Computed values

Calculations on K4Pt5I6Cl12 (No. 2) with DFT-HSE06 yield a computed band gap of 1.9 eV.

With r²SCAN+U, we obtain for FeRhO3 (iron rhodium oxide) (No. 33) a computed band gap of 1.4 eV.

With HSE06+D3, we obtain for BiCo2GaO5 (bismuth cobalt gallium oxide) (No. 14) a computed band gap of 3.1 eV.

Calculations on Pb2HfReO6 (lead hafnium rhenium oxide) (No. 12) with DFT-r2SCAN yield a computed band gap of 0.7 eV.